Computed values

formula, symmetry, theory, energy of formation [eV/atom]
CaTl2Pb2 intermetallic, Cmmm, r2SCAN+rVV10, -0.28